Formula	Symmetry	Method	Largest local moment [μB]	Saturation magnetisation μ_0M_s [T]	Ferromagnetic stabilization energy relative to the lowest competing magnetic order [meV per magnetic atom]
Fe₂F₅	C2/c, #15	PBE	3.55	0.00	-105